Calculations on GeBi4Te7 (P-3m1) (-3% biaxial strain in the (0001) plane) with LDA yield a min. optical phonon freq. at Γ (imag. as negative) of 18.52 1/cm.
Calculations on S5Se3Sn3Ti (P3m1) with r²SCAN+rVV10 yield an elastic stiffness coefficient c13 of 10.66 GPa, an elastic stiffness coefficient c33 of 30.59 GPa, an elastic stiffness coefficient c44 of 8.61 GPa and a Poisson's ratio from the Hill-averaged bulk and shear moduli of 0.243.
In the lab, Ta0.5Nb0.5 (alloy, Im-3m) shows a resistivity of 16.66 μΩ cm (300 K, drawn wire). Calculations on ordered Ta0.5Nb0.5 (Fd-3m) with r²SCAN yield a resistivity ρ at 300 K of 16.7 μΩ·cm.
Calculations on Cr2NOSc4Zr2 (I4/mmm) with r²SCAN yield a net spin moment of 0.71 Bohr magnetons per atom.